Calculated properties

At the r2SCAN+rVV10 level, α-quartz SiO2(0001) with 9.7 OH per nm² before adsorption, all in geminal Si(OH)2 pairs, after taking up 2.8 HF per nm² (1.44 nm² cell) (remark: from a provisional projection) shows a mean F-Si ICOHP for added F bonded to 1 Si of -8.97 eV and an average covalent bond order ICOBI between F and Si for newly added F bonded to 1 Si of 0.66.